DFT results

Ba2AuGaTe5 in Cmc2_1 by r²SCAN+rVV10 → mean atoms-in-molecules (AIM) basin volume for Ba 28.4 Å³, mean atoms-in-molecules (AIM) basin volume for Au 27.0 Å³, mean atoms-in-molecules (AIM) basin volume for Ga 17.7 Å³, mean atoms-in-molecules (AIM) basin volume for Te 40.5 Å³
RhPt6Ge in Fmmm by r2SCAN → mean atoms-in-molecules (AIM) basin volume for Rh 13.6 Å³, mean atoms-in-molecules (AIM) basin volume for Pt 15.9 Å³, mean atoms-in-molecules (AIM) basin volume for Ge 11.9 Å³